Simulation summary

At the DFT-r2SCAN level, an O atom (bonded to 2 In, 1 Ga and 1 Zn; to 1 In, 1 Ga and 1 Zn without the defect; 2.64 Å from the defect) at an O vacancy holding one H (charge +1; as H on metal; the missing O was bonded to 2 In and 1 Ga; nearest metals Ga at 2.0 Å, In at 2.1 Å, In at 2.7 Å, Ga at 3.0 Å and Zn at 3.3 Å) in amorphous InGaZnO4 of low density (5.53 g/cm³) (remark: not checked against measurements; a learned potential made the glass; without the cell's charged background, about 0.2 eV higher per unit of positive charge; with the core hole its sign may differ) shows an initial-state O 1s core-level binding energy shift relative to the O average in the defect-free film of -0.25 eV and an initial-state ΔBE(O 1s) vs. the same atom without the defect of 0.41 eV.